Calculated properties

Crystal & Symmetry & System & Method & Remark & On-site force constant of B (softest direction) [eV/Å²] & On-site force constant of B (intermediate direction) [eV/Å²] & On-site force constant of B (stiffest direction) [eV/Å²] \\
\hline
ZnInGaO4 (IGZO) & R3m & B-for-O substitution (B_O), ordered configuration, O site coordinated by 3 Ga and 1 Zn, q = +3, off-site B resembling an interstitial next to a vacancy & DFT-r2SCAN & its structure depends on the supercell's size & 16.4 & 40.2 & 41.3 \\